Calculated properties

According to r2SCAN, rhombohedral Cl12ZnZr6 (R-3) has a mass per unit volume of 3.67 g cm⁻³, an energy relative to competing phases of 96 meV atom⁻¹ and a cohesive energy per atom of 4.46 eV/atom. According to r2SCAN, rhombohedral Ag3Cd3Cu3S12Sb4 (R3) has a net magnetic moment μ of 0.00 Bohr magnetons per atom.